tetragonal La2ThO4Te (P4/mmm, tetragonal) by r2SCAN, averaged at 300 K -> mean hole mass 0.67 mₑ